DFT results

r2SCAN+rVV10 gives MnReF6 in R-3, rhombohedral a density of 5.64 g/cm³, an energy above competing phases of -54 meV/atom and a cohesive energy of 4.67 eV/atom.

r2SCAN+rVV10 predicts that ScAl2B6 in P6/mmm, hexagonal has a density of 3.40 g/cm³, an energy above competing phases of 33 meV/atom, a cohesive energy of 5.86 eV/atom and a states at Fermi level of 0.16 per eV per atom.